| Compound | Symmetry | Method | Wavenumber ν̃ of the most intense IR line [cm^-1] | IR intensity of the most intense mode [km/mol] | IR intensity summed over all modes [km/mol] | Highest longitudinal-optic (LO) polar mode frequency [cm^-1] |
|---|---|---|---|---|---|---|
| monoclinic As1 Ca1 Cr1 O5 | C2/c | r²SCAN+U and HSE06 | 624 | 1551 | 5963 | 887 |
| cubic Cs3Sb | Fm-3m | r²SCAN+rVV10 and r²SCAN | 46 | 170 | 314 | 94 |
| Ba4Hf3O10 | I4/mmm | DFT-r2SCAN | 250 | 3863 | 18370 | 683 |
| trigonal Ca1 Mg2 O8 P2 | P-3 | DFT-r2SCAN | 995 | 3200 | 7918 | 1267 |
| orthorhombic Al1 S6 Y3 | Cmc2_1 | DFT-r2SCAN | 455 | 474 | 5087 | 484 |
| rhombohedral B2 Ge1 Mg1 O6 | R-3 | DFT-r2SCAN | 1251 | 4933 | 8407 | 1431 |
| monoclinic lithium metaniobate (LiNbO3) | C2/c | DFT-r2SCAN | 310 | 668 | 5615 | 826 |
| MgSnN2 | I-42d | DFT-r2SCAN | 538 | 1419 | 3489 | 707 |
| monoclinic F5 La1 Mn1 | C2/c | r²SCAN+U and HSE06 | 417 | 700 | 2117 | 569 |
| orthorhombic Cd1 Cs1 Te3 Tm1 | Cmcm | r²SCAN+rVV10 and r²SCAN | 96 | 241 | 700 | 177 |
| hexagonal molybdenum dinitride (MoN2) | P6_3/mmc | DFT-r2SCAN | 772 | 18.2 | 32.1 | 774 |
| rhombohedral Ca1 N2 Sn2 | R-3m | r²SCAN+rVV10 and r²SCAN | 351 | 4128 | 5568 | 573 |
| cubic Ag3 K1 S2 | Fd-3m | DFT-r2SCAN | 199 | 329 | 796 | 318 |
| afwillite (Ca3Si2O6(OH)2·2H2O) | - | DFT-r2SCAN | 2812 | 3463 | 24411 | 3469 |
| beta-selenious anhydride | Pmc2_1 | r²SCAN+rVV10 and r²SCAN | 506 | 587 | 2181 | 956 |
| beta-K2CO3 | C2/c | DFT-r2SCAN | 1406 | 1296 | 3132 | 1513 |
| monoclinic Mg4 Mo2 O9 | C2/c | r²SCAN+U and HSE06 | 591 | 1736 | 13484 | 843 |
| monoclinic Ca1 Cr1 Nb1 O6 Sr1 | Pc | r²SCAN+U and HSE06 | 549 | 1656 | 13428 | 815 |
| rhombohedral Mg2 O6 Sb1 Sc1 | R3 | DFT-r2SCAN | 429 | 1668 | 8121 | 762 |
| monoclinic Mg2 Mn1 N2 | C2/m | r²SCAN and HSE06 | 518 | 2022 | 5640 | 720 |
| La2O2(CN2) | P63/mmc | DFT-r2SCAN | 2093 | 4342 | 8716 | 2189 |
| In3GaO6 | Cmc21 | DFT-r2SCAN | 419 | 1050 | 6409 | 708 |
| monoclinic Ag2 Hg1 S1 Se3 Si1 | Cm | r²SCAN+rVV10 and r²SCAN | 509 | 624 | 2001 | 530 |
| tetragonal tetracalcium trialuminate sulfate (Ca4Al6O12(SO4)) | I-4 | DFT-r2SCAN | 849 | 3291 | 16414 | 1151 |
| tetragonal Bi2 Br1 Lu1 O4 | P4/mmm | DFT-r2SCAN | 264 | 4231 | 6789 | 548 |
| tetragonal Bi2 Cu2 O2 S1 Se1 | P4mm | DFT-r2SCAN | 265 | 2427 | 8244 | 504 |
| orthorhombic Mg2 O4 Pd1 | Imma | DFT-r2SCAN | 518 | 1092 | 3916 | 717 |
| Dy3SbO3 | C2/m | DFT-r2SCAN | 360 | 1847 | 7163 | 585 |
| monoclinic La2 O6 Ti1 V1 | P2_1/c | r²SCAN+U and HSE06 | 366 | 1545 | 11841 | 662 |
| Li-natrolite (Li2Al2Si3O10·2H2O) | - | DFT-r2SCAN | 957 | 1315 | 15088 | 3735 |
| monoclinic lanthanum diselenide (LaSe2) | P2_1/c | r²SCAN+rVV10 and r²SCAN | 146 | 234 | 875 | 204 |
| triclinic Fe1 Ge4 P4 | P1 | DFT-r2SCAN | 268 | 746 | 2703 | 420 |